DFT results

Formula, Case, Method, Remark, Result
regular interfacial Si-N bond at polar 4H-SiC faces covered by nitrided SiO2, "1.6 Å into the amorphous SiO2 from interface 1, the Si face, (0001), of 4H-SiC against nitrided SiO2, total charge 0, reaction: Si-N + H2O → Si-OH + H-N", r2SCAN, one path at one site in one model; may include a change elsewhere in the stack; not checked against measurements, "ΔE‡ (forward) 1.33 eV; Ea,rev 0.97 eV; energy change of the reaction (products minus reactants) 0.37 eV"
near-interface Hf-O bond in monoclinic HfO2(001) on a-SiO2, "0.1 Å into the monoclinic HfO2 from interface 2, total charge 0, reaction: among the atoms of Hf-O + H2, a step that breaks Si-O and H-H and forms Si-H, Si-O and O-H", RPBE, one path at one site in one model; a more direct path may be much lower; not checked against measurements, "ΔE‡ (forward) 2.24 eV; Ea,rev 0.85 eV"
"near-interface Si dangling bond backed by three Si, HfO2 on Si(001)", "0.7 Å into the Si from interface 2, the lower (001) face of Si against HfO2, total charge 0, reaction: Si-H → bare Si + H on a nearby anion", HISS, one path at one site in one model; the same calculation in HSE06 missed its lab check, ΔE‡ (forward) 1.46 eV
SiO2 on Si0.5Ge0.5(001) strained to Si, "Si dangling bond (backed by two Si and one Ge, a centre of the Pb family) near the interface, 0.9 Å into the Si0.5Ge0.5 from interface 1, total charge 0, reaction: Si-H + H′2 → Si-H′ + HH′", RPBE, one path at one site in one model; the same calculation in HSE06 missed its lab check, ΔE‡ (forward) 2.39 eV
a Ge dangling bond (backed by three Ge) near the interface of GeO2 on Ge(001), "0.9 Å into the Ge from interface 1, total charge 0, reaction: among the atoms of Ge• + NH3, a step that breaks Ge-Ge and N-H and forms Ge-H and Ge-N", r2SCAN, "one path at one site in one model; a more direct path may be much lower; may include a change elsewhere in the stack; more than one step, with one saddle converged; not checked against measurements", ΔE‡ (forward) 2.34 eV
As DB (backed by 2 Ga + 1 In) near the Al2O3/In0.5Ga0.5As(110) interface, "1.0 Å into the In0.5Ga0.5As from interface 1, the upper (110) face of In0.5Ga0.5As against Al2O3, total charge 0, reaction: As• + H2O → As-OH + H", r2SCAN+rVV10, "one path at one site in one model; the released atom ends up bonded, not free; an end point may not be fully relaxed; more than one step, with one saddle converged; the path dips below its start; not checked against measurements", ΔE‡ (forward) 1.34 eV
an O dangling bond (backed by three Hf) near the interface of amorphous HfO2 on monolayer MoS2, "1.4 Å into the amorphous HfO2 from interface 2, total charge 0, reaction: O-H → bare O + H on a nearby anion", HISS, one path at one site in one model; not checked against measurements, "ΔE‡ (forward) 0.35 eV; Ea,rev 0.46 eV; energy change of the reaction (products minus reactants) -0.12 eV"
"near-interface Ge dangling bond backed by three Ge, SiO2 on Ge(001)", "1.1 Å into the Ge from interface 2, total charge 0, reaction: Ge• + H2O → Ge-OH + H", HISS, "one path at one site in one model; the released atom ends up bonded, not free; a higher saddle may be missing; not checked against measurements", "ΔE‡ (forward) 1.84 eV; Ea,rev 0.70 eV"
near-interface Al-O bond in amorphous Al2O3/β-Ga2O3(-201), "1.1 Å into the amorphous Al2O3 from interface 2, total charge 0, reaction: Al-O + H2 → Al-H + H-O", r2SCAN+rVV10, one path at one site in one model; not checked against measurements, "ΔE‡ (forward) 1.20 eV; Ea,rev 0.03 eV; energy change of the reaction (products minus reactants) 1.16 eV"
"Ge dangling bond with mixed back-bonding (two Si, one Ge) near SiO2-covered relaxed Si0.75Ge0.25(001)", "0.9 Å into the Si0.75Ge0.25 from interface 1, total charge 0, reaction: Ge• + HF → Ge-F + H", HISS, "one path at one site in one model; the released atom ends up bonded, not free; not checked against measurements", ΔE‡ (forward) 1.56 eV
"a Si dangling bond (backed by one Ge, one O and one Si) near the interface of HfO2/SiO2 on Si0.5Ge0.5(001) strained to Si", "0.4 Å into the Si0.5Ge0.5 from interface 4, the lower (001) face of Si0.5Ge0.5 against SiO2, total charge 0, reaction: Si-H + H′2 → Si-H′ + HH′", HSE06, one path at one site in one model; this method missed its lab check, ΔE‡ (forward) 2.31 eV
"near-interface Si dangling bond backed by three Si, HfSiO4 on Si(001)", "0.5 Å into the Si from interface 2, the lower (001) face of Si against HfSiO4, total charge 0, reaction: Si• + HF → Si-F + H", r2SCAN, "one path at one site in one model; the released atom ends up bonded, not free; not checked against measurements", "ΔE‡ (forward) 1.41 eV; Ea,rev 1.70 eV; energy change of the reaction (products minus reactants) -0.28 eV"
V_O defect in the vicinity of the interface between a-Al2O3 and the (11-20) surface of ZnO, "3.8 Å into the ZnO from interface 1, total charge 0, reaction: the O vacancy + H2 → 2 H on its cations", HISS, one path at one site in one model; not checked against measurements, "ΔE‡ (forward) 0.38 eV; Ea,rev 1.91 eV; energy change of the reaction (products minus reactants) -1.53 eV"
O vacancy near the SiO2/polar-Al0.25Ga0.75N interfaces, "1.1 Å into the amorphous SiO2 from interface 2, the N face, (000-1), of Al0.25Ga0.75N against SiO2, total charge 0, reaction: Si-Si + a free H atom → Si• + H-Si, or a bridge of H", r2SCAN, one path at one site in one model; not checked against measurements, "ΔE‡ (forward) 0.39 eV; Ea,rev 1.62 eV; energy change of the reaction (products minus reactants) -1.24 eV"
"Si• with Ge, O and Si back bonds near the interface of HfO2/SiO2 on Si0.75Ge0.25(001) coherently strained to Si", "0.6 Å into the Si0.75Ge0.25 from interface 1, the upper (001) face of Si0.75Ge0.25 against SiO2, total charge 0, reaction: Si-F → bare Si + F in a nearby bond", HSE06, "one path at one site in one model; more than one step, with one saddle converged; a lower spin state wasn't relaxed; not checked against measurements", "ΔE‡ (forward) 3.02 eV; Ea,rev 0.71 eV"
N3≡Ga• dangling bond near the HfO2/GaN(0001) interface, "0.7 Å into the GaN from interface 1, the Ga face, (0001), of GaN against HfO2, total charge 0, reaction: Ga-H + H2O → Ga-OH + H2", RPBE, one path at one site in one model; not checked against measurements, "ΔE‡ (forward) 1.13 eV; Ea,rev 1.10 eV; energy change of the reaction (products minus reactants) 0.03 eV"
an O vacancy near the interface of Al2O3 on In-terminated InP(001), "1.1 Å into the amorphous Al2O3 from interface 1, the upper cation-terminated (001) face of InP against Al2O3, total charge +1, reaction: H in the O vacancy → the vacancy + H on a nearby anion", HSE06, one path at one site in one model; not checked against measurements, ΔE‡ (forward) 0.80 eV
oxygen vacancy near the a-La2O3/a-SiO2 interface, "5.9 Å into the amorphous SiO2 from interface 1, total charge 0, reaction: Si-Si + HF → Si-F + H-Si", HISS, one path at one site in one model; an end point may not be fully relaxed; not checked against measurements, "ΔE‡ (forward) 1.13 eV; Ea,rev 2.96 eV; energy change of the reaction (products minus reactants) -1.83 eV"
"near-interface O dangling-bond defect backed by a single Si, for SiO2 on Si(110)", "5.7 Å into the amorphous SiO2 from interface 1, total charge 0, reaction: O-H → bare O + H on a nearby anion", HISS, one path at one site in one model; not checked against measurements, "ΔE‡ (forward) 2.73 eV; Ea,rev 0.14 eV; energy change of the reaction (products minus reactants) 2.59 eV"
O vacancy defect near the interface of an amorphous SiO2 film with a β-Ga2O3(-201) substrate, "0.4 Å into the amorphous SiO2 from interface 1, total charge 0, reaction: the O vacancy + H2 → 2 H on its cations", HSE06, one path at one site in one model; not checked against measurements, "ΔE‡ (forward) 0.34 eV; Ea,rev 2.95 eV; energy change of the reaction (products minus reactants) -2.61 eV"